DFT results

Compound & Space group & Functional & Arithmetic mean of the Voigt and Reuss shear moduli [GPa] & Hill-averaged Young's modulus [GPa] \\
\hline
Pt2GeSi & Pmc21, #26 & PET-OMAD-S (machine-learned potential) & 54.78 & 148.6 \\